crystal & symmetry & system & method & remark & lowest optical phonon at the zone centre (negative if imaginary) [cm⁻¹] \\
\hline
trigonal Se4 Sn1 Ti1 & P3m1 & uniaxially strained by +0.75% along [0001] & LDA & - & 19.02 \\
tetragonal N1 S1 Zr2 & P4/mmm & - & SevenNet-0 (machine-learned potential) & - & -157.9 \\
caesium silver indium chloride double perovskite & - & - & r2SCAN & - & 44.76 \\
stishovite (SiO2) & P42/mnm & +1.5% shear strain between [110] and [001] & PBEsol & doubtful: differences from other cells or methods may come from unequal k-meshes, smearings or other settings & 217.2 \\